[r²SCAN's bands fitted to HSE06's (with spin-orbit coupling)] Te5S (No. 5), temperature: 300, bands: hse06, carriers: holes, doping: 19: energy gap Eg of the band structure used, at the HSE06+SOC level = 0.81 eV
[r²SCAN+U] K7Ba5Cu7O12 (Cm): formation enthalpy = -1.69 eV atom⁻¹
[DFT (r2SCAN)] Cs4Hg3Zn3Si2Se12 (No. 15): shear elastic modulus = 12 GPa, E = 31 GPa
[Boltzmann equation in r²SCAN] Cs3WMoN5 (No. 161), temperature: 300: κl,avg (300 K, phonon BTE, r2SCAN) = 0.72 W/m-K, r2SCAN BTE phonon thermal conductivity κph in the direction of poorest heat conduction at room temperature = 0.59 W/m-K, ratio of κL in the most conductive direction to that in the least conductive at room temperature (Boltzmann transport, r²SCAN) = 1.62, r2SCAN average phonon linewidth-to-frequency ratio at room temperature = 5.0 %, wave-like tunneling fraction of the lattice thermal conductivity at room temperature calculated with r2SCAN = 48 %
[DFT (r2SCAN)] Mn2Al2HfON4 (No. 166): maximum on-site magnetic moment = 4.15 Bohr magnetons, magnetization = 0.00 T, energy of the lowest non-ferromagnetic order relative to the ferromagnetic state = -87 meV per magnetic atom
[HSE06+D3] InSBr (No. 14) (remark: relaxed again to an a axis 15% shorter than its try's): highest Γ-point phonon frequency without LO–TO splitting (HSE06) = 337 cm⁻¹, relative contribution of the most intense peak to the total infrared intensity at the HSE06 level = 23 %, IR intensity of the strongest mode (HSE06) = 143 km/mol per formula unit, HSE06 total integrated infrared absorption intensity per unit volume = 8.21 km/mol per Å³
[r²SCAN+rVV10] Pb3SbTe2 (No. 164), (11-23) surface plane: surface energy per unit area = 0.36 J/m²
[G₀W₀@r²SCAN] Al2Si4O10(O2) (No. 2): minimum vertical band gap from one-shot GW with spin-orbit coupling = 8.10 eV, calculated G₀W₀+SOC gap difference Eg(direct) − Eg(fundamental) = 0.01 eV
[DFT (r2SCAN)] Ti5O8 (No. 8): theoretical density = 4.45 g/cm3, signed distance to the hull of all other phases (positive above) = 49 meV atom⁻¹, crystal binding energy relative to isolated atoms = 6.71 eV atom⁻¹, total density of states (TDOS) at EF = 0.15 per eV per atom
[DFT (r2SCAN)] MgZrH4 (No. 166): minimum eigenvalue of the electron-phonon resistivity tensor ρe-ph at room temperature = 13.79 μΩ-cm
[DFT (r2SCAN)] ZnGa2ON2 (No. 156), (01-18) surface plane (remark: may be polar): surface energy per unit area = 1.79 J/m²
[DFT (r2SCAN)] Y3Zn2Al2Ge4As (No. 160), (01-15) surface plane: surface energy per unit area = 0.88 J/m²